First-principles data

- Pb3SnS4 [Amm2], As substitutional on S (AsS) (next to 3 Pb and 2 Sn), site fraction 1/12: r2SCAN+rVV10 net magnetic moment of the simulation cell (spin only) 0.924 μ_B, maximum spin magnetic moment on a single atom 0.135 μ_B
- WCr4Al [F-43m], neutral W vacancy (VW), vs. pure elements, 24 atoms/cell: MACE-MPA-0 (machine-learned potential) E_form 3.62 eV
- InAl2Sb3 [Pm], neutral In vacancy (VIn) (site 1 of 2), vs. pure elements, 24 atoms/cell: LDA (remark: doubtful: it includes the strain energy of another functional's geometry) E_form 2.59 eV
- ScSbO4 [P21/c], (001) surface, 5.3 Å film: HSE06 electron affinity χ 4.02 eV